## Ir_3 on H-terminated Si(100)-(2×1), one H per dimer atom, lowest form found, including any reaction with the surface
r²SCAN+rVV10 results
remark: this method missed its lab check; may include a change of the surface itself; it reacts with the surface, and a lower structure may well be missing
cluster binding energy per atom vs. separated adatoms on the surface (positive = bound): 0.63 eV
excess energy per atom relative to the bulk metal: 1.17 eV
E_b = (E_slab + n E_atom − E_cluster/slab)/n: 6.41 eV